First-principles data

Calculations on Mg$_7$S$_6$Se$_2$Sn (space group P3m1, #156) with HSE06 yield a V/N of 24.7 Å3/atom.
Calculations on H$_6$ITl (space group R$\bar{3}$m, #166) with PBEsol yield a formation energy of 0.54 eV atom⁻¹.